Within PBE0@PBE, MoWS₂Te₂ in P3m1, no. 156 is found to have a theoretical E_g of 1.14 eV.